Computed values

Within r²SCAN, a Ga atom (bonded to 4 O; 1.85 Å from the defect) at an O vacancy (charge +2; the missing O was bonded to 1 In and 2 Ga; nearest metals Ga at 1.8 Å, In at 2.3 Å, Ga at 2.7 Å, Ga at 2.8 Å and In at 3.2 Å) in amorphous InGaO_x (In/Ga = 1/1) (remark: such values missed their lab check; a learned potential made the glass; includes a lasting rearrangement of the glass) is found to have a quadrupole interaction constant C_Q of the ⁷¹Ga nucleus of 32.6 MHz and an EFG tensor asymmetry of 0.14.
Within LAK on r2SCAN geometries, a Ga atom (bonded to 4 O; 2.93 Å from the defect) at an O vacancy holding one H (charge +1; as H on metal; the missing O was bonded to 3 Ga; nearest metals Ga at 1.7 Å, Ga at 2.0 Å, Ga at 2.0 Å, Ga at 2.9 Å and Ga at 3.1 Å) in amorphous Ga2O3 (a-Ga2O3) (remark: such values missed their lab check; a learned potential made the glass) is found to have a quadrupole interaction constant C_Q of the ⁷¹Ga nucleus of 26.8 MHz.
A Ga atom (bonded to 5 O; 2.29 Å from the defect) at an O vacancy holding one H (charge +1; as H on metal; the missing O was bonded to 2 Ga and 2 Zn; nearest metals Zn at 1.6 Å, Zn at 2.2 Å, Ga at 2.3 Å, Ga at 2.6 Å and Ga at 3.5 Å) in amorphous InGaZnO4 cooled from the melt at 3 K/ps was studied in LAK on r2SCAN geometries (remark: such values missed their lab check; a learned potential made the glass), where its quadrupole interaction constant C_Q of the ⁷¹Ga nucleus equals -14.8 MHz.
Within LAK on r2SCAN geometries, a Ga atom (bonded to 4 O at 1.82 to 1.91 Å) (the higher in coupling of 2 such) in amorphous multicomponent oxide with In, Ga and Zn cations in a mole ratio of 2:1:1 (sample 1, generated by quenching, no defect introduced) (remark: such values missed their lab check; a learned potential made the glass) is found to have a quadrupole interaction constant C_Q of the ⁷¹Ga nucleus of 20.7 MHz.
A Ga atom (bonded to 4 O at 1.83 to 1.94 Å) in amorphous InGaO_x (In/Ga = 2/1) (sample 1, generated by quenching, no defect introduced) was studied in HSE06 on r2SCAN geometries (remark: such values missed their lab check; a learned potential made the glass), where its quadrupole interaction constant C_Q of the ⁷¹Ga nucleus equals 20.1 MHz.
A Ga atom (bonded to 4 O at 1.83 to 1.87 Å) in amorphous GaZnO_x (Ga/Zn = 2/1) (sample 1, generated by quenching, no defect introduced) was studied in LAK on r2SCAN geometries (remark: such values missed their lab check; a learned potential made the glass), where its quadrupole interaction constant C_Q of the ⁷¹Ga nucleus equals -15.6 MHz.
A Ga atom (bonded to 4 O; 3.82 Å from the defect) at interstitial H (charge -1; as H on metal; nearest metals In at 1.9 Å, In at 1.9 Å, Ga at 2.8 Å, Ga at 2.9 Å and In at 3.2 Å) in amorphous In-Ga-Zn oxide (In:Ga:Zn = 4:2:3) was studied in HSE06 on r2SCAN geometries (remark: such values missed their lab check; a learned potential made the glass; usually not the lowest form at this charge), where its quadrupole interaction constant C_Q of the ⁷¹Ga nucleus equals -13.3 MHz.
Within r²SCAN, a Ga atom (bonded to 5 O; 3.50 Å from the defect) at an O vacancy holding one H (charge +1; as H on metal; the missing O was bonded to 3 Ga; nearest metals Ga at 1.8 Å, Ga at 2.0 Å, Ga at 2.0 Å, Zn at 3.2 Å and Ga at 3.4 Å) in amorphous GaZnO_x (Ga/Zn = 5/1) (remark: such values missed their lab check; a learned potential made the glass; includes a lasting rearrangement of the glass) is found to have a quadrupole interaction constant C_Q of the ⁷¹Ga nucleus of 36.7 MHz and an EFG tensor asymmetry of 0.08.
A Ga atom (bonded to 4 O; 3.64 Å from the defect) at interstitial H (charge -1; as a hydroxyl; nearest metals Ga at 2.5 Å, Zn at 2.5 Å, Ga at 2.6 Å, In at 3.0 Å and Zn at 3.4 Å) in amorphous multicomponent oxide with In, Ga and Zn cations in a mole ratio of 1:3:2 was studied in HSE06 on r2SCAN geometries (remark: such values missed their lab check; a learned potential made the glass; metals trap two of the electrons, and in HSE06 such forms are almost never as stable as charge +1), where its quadrupole interaction constant C_Q of the ⁷¹Ga nucleus equals 15.9 MHz.
A Ga atom (bonded to 4 O; 2.52 Å from the defect) at interstitial H (charge -1; as a hydroxyl; nearest metals Ga at 2.5 Å, In at 2.5 Å, Ga at 2.5 Å, Ga at 2.8 Å and In at 2.9 Å) in amorphous In-Ga oxide (In:Ga = 1:5) was studied in LAK on r2SCAN geometries (remark: such values missed their lab check; a learned potential made the glass; metals trap two of the electrons, and in HSE06 such forms are almost never as stable as charge +1), where its quadrupole interaction constant C_Q of the ⁷¹Ga nucleus equals 3.8 MHz.
A Ga atom (bonded to 5 O at 1.89 to 2.00 Å) in amorphous InGaO_x (In/Ga = 3/1) (sample 1, generated by quenching, no defect introduced) was studied in LAK on r2SCAN geometries (remark: such values missed their lab check; a learned potential made the glass; the sign means little, as η is near 1), where its quadrupole interaction constant C_Q of the ⁷¹Ga nucleus equals 24.6 MHz.
Within HSE06 on r2SCAN geometries, a Ga atom (bonded to 4 O; 3.94 Å from the defect) at an O vacancy (charge 0; the missing O was bonded to 2 In and 2 Zn; nearest metals Zn at 1.6 Å, Zn at 1.7 Å, In at 1.9 Å, In at 2.6 Å and Ga at 3.4 Å) in amorphous In-Ga-Zn oxide (In:Ga:Zn = 2:1:2) (remark: such values missed their lab check; a learned potential made the glass) is found to have a quadrupole interaction constant C_Q of the ⁷¹Ga nucleus of -9.5 MHz.
Within LAK on r2SCAN geometries, a Ga atom (bonded to 4 O at 1.81 to 1.96 Å) in amorphous multicomponent oxide with In, Ga and Zn cations in a mole ratio of 2:2:1 (sample 2, generated by quenching, no defect introduced) (remark: such values missed their lab check; a learned potential made the glass) is found to have a quadrupole interaction constant C_Q of the ⁷¹Ga nucleus of 23.0 MHz.
A Ga atom (bonded to 4 O at 1.82 to 1.89 Å) in amorphous GaZnO_x (Ga/Zn = 1/2) (sample 2, generated by quenching, no defect introduced) was studied in LAK on r2SCAN geometries (remark: such values missed their lab check; a learned potential made the glass), where its quadrupole interaction constant C_Q of the ⁷¹Ga nucleus equals -10.9 MHz.
A Ga atom (bonded to 4 O; 3.93 Å from the defect) at an O vacancy holding one H (charge -1; as H on metal; the missing O was bonded to 1 In and 2 Zn; nearest metals Zn at 1.9 Å, Zn at 2.3 Å, Zn at 2.9 Å, In at 2.9 Å and Zn at 3.3 Å) in amorphous multicomponent oxide with In, Ga and Zn cations in a mole ratio of 1:1:2 was studied in r²SCAN (remark: such values missed their lab check; a learned potential made the glass; it may ionize in a larger cell; metals trap two of the electrons, and in HSE06 such forms are almost never as stable as charge +1; includes a lasting rearrangement of the glass), where its quadrupole interaction constant C_Q of the ⁷¹Ga nucleus equals 17.7 MHz and its EFG tensor asymmetry equals 0.87.
Within r²SCAN, a Ga atom (bonded to 5 O; 3.65 Å from the defect) at an O vacancy holding one H (charge -1; as H on metal; the missing O was bonded to 1 In and 2 Ga; nearest metals Ga at 1.5 Å, In at 1.6 Å, Ga at 2.3 Å, Ga at 3.3 Å and Zn at 3.6 Å) in amorphous multicomponent oxide with In, Ga and Zn cations in a mole ratio of 1:4:1 (remark: such values missed their lab check; a learned potential made the glass; metals trap two of the electrons, and in HSE06 such forms are almost never as stable as charge +1) is found to have a quadrupole interaction constant C_Q of the ⁷¹Ga nucleus of 23.7 MHz and an EFG tensor asymmetry of 0.27.